Within PBEsol, ordered Ga0.5Al0.5P (P3m1, No. 156) (remark: without LO-TO splitting) is found to have an ω_max(Γ) of 462 cm-1.
Within PET-OMat-S (machine-learned potential), VTiGe2Si2 (F222, No. 22) (remark: without LO-TO splitting) is found to have an ω_max(Γ) of 410 cm-1.
zirconium tantalum silicide (ZrTaSi2) (P2_1/m, No. 11) was studied in PET-OMat-S (machine-learned potential) (remark: without LO-TO splitting), where its ω_max(Γ) equals 413 cm-1.
LiCuAl2 (Fm-3m) (on the lattice of LiPdAl2) was studied in WC (remark: without LO-TO splitting), where its ω_max(Γ) equals 412 cm-1.
Within PBE+D3(BJ), ScInSe2Te (R3m) (remark: without LO-TO splitting) is found to have an ω_max(Γ) of 257 cm-1.
Within PBEsol, intermetallic HfIr2 (Fd-3m, No. 227) (remark: without LO-TO splitting) is found to have an ω_max(Γ) of 269 cm-1.
calcium copper iron oxide (Ca3Cu2FeO6) (P4/mmm, No. 123) was studied in PET-OMat-S (machine-learned potential) (remark: without LO-TO splitting), where its ω_max(Γ) equals 600 cm-1.
Within SevenNet-0 (machine-learned potential), TiMo2Si2C5 (R3m) (remark: without LO-TO splitting) is found to have an ω_max(Γ) of 803 cm-1.
InScN2 (P3m1) was studied in r²SCAN (remark: without LO-TO splitting), where its ω_max(Γ) equals 631 cm-1.
ordered MgS0.8Te0.2 (R3m, No. 160) was studied in PET-OMAD-S+D3(BJ) (machine-learned potential) (remark: without LO-TO splitting), where its ω_max(Γ) equals 395 cm-1.
Within PBEsol, W2MoSi6 (C222) (+1.5% biaxial strain in the (001) plane) (remark: without LO-TO splitting) is found to have an ω_max(Γ) of 422 cm-1.
Within PBE, In2PAs (P-4m2) (at 2 GPa) (remark: without LO-TO splitting) is found to have an ω_max(Γ) of 296 cm-1.